Computed values

(Sr, Ti)-codoped GaN in the rocksalt structure (4.17% and 4.17% of cation sites, respectively), stress-free, one quasi-random Ga44Sr2Ti2N48 cell / r2SCAN+rVV10 / volume per cation site: 19.42 Å³